- MgPd3O6 (Cmmm), Au substituting for Pd (6-fold site), 1 in 12: r2SCAN+D3(BJ)-ATM (remark: doubtful: it includes the strain energy of another functional's geometry) substitution energy E_sub 2.15 eV
- Nb2Si (I4/mcm), (101) slab, 3.9-Å-thick slab: HSE12s computed band gap E_g 0.00 eV
- GaMnNiRh (F-43m), (110) slab, 4.2-Å-thick slab: r²SCAN workfunction 4.50 eV
- BiNSr2Zn (P21/m): HSE06 shortest interatomic distance 1.901 Å
- MgY2ScC (P4/mmm): HISS density of states within about 0.4 eV of the Fermi energy 0.579 states/eV per atom
- Ag2Al (P4/nmm), (100) slab, 5.7-Å-thick slab: r²SCAN workfunction 4.43 eV
- Hf2STe3 (C2/m), sheet, 3 layers: rev-vdW-DF2 workfunction 5.00 eV
- AlAsGa2Sb2 (P1): r²SCAN length of lattice vector a 4.241 Å, unit-cell edge length b 5.987 Å, unit-cell edge length c 7.336 Å, ρ 4.989 g/cm^3, mean nearest-neighbour distance 2.531 Å, average distance between Ga and its 4 nearest neighbours 2.591 Å
- In2N6Sc3Y (P2/m), C_N center (next to 4 In and 2 Sc), sublattice concentration 1/12: vdW-DF2 (remark: doubtful: the moment doesn't fit the electron count, so bands are partly filled on this k-mesh) net spin magnetization integrated over the cell 0.761 Bohr magnetons, highest spin magnetic moment among all atomic sites 0.192 Bohr magnetons
- Cd4Mg2Se5Te (P1), As_Se center (site 5 of 5), sublattice concentration 1/20: HSE06 computed widest band gap in the vicinity of the Fermi level 1.436 eV, computed energy gap between occupied and unoccupied states 0.000 eV
- Hf2NbVN4 (Cm), (010) surface, 7.8 Å film: SevenNet-l3i5 (machine-learned potential) γ_surf 2.17 J/m²
- Mo6NbW (P4/mmm), Bi_W center, sublattice concentration 1/4: HSE06 density of states within about 0.4 eV of the Fermi energy 0.419 states/eV per atom
- F6InRh (C2/m), In_Rh⁰ center, supercell size: 32 atoms: r2SCAN+D3(BJ) computed widest band gap in the vicinity of the Fermi level 2.345 eV, computed energy gap between occupied and unoccupied states 2.345 eV
- Pt4SSe4Te3 (P1), Bi substituting for Se (site 4 of 4), 1 in 8: optPBE-vdW (remark: doubtful: the average over energy may be far from the value at the Fermi level itself, and can even change the other way) density of states within about 0.4 eV of the Fermi energy 0.356 states/eV per atom
- Mo8Nb3W (Immm), (001) slab, 14.2-Å-thick slab: r2SCAN+SOC density of states within about 0.2 eV of the Fermi energy 0.667 states/eV per atom
- Ta3W2Mo (Cmmm), (010) surface, 13.6 Å film: r2SCAN+SOC γ_surf 3.00 J/m²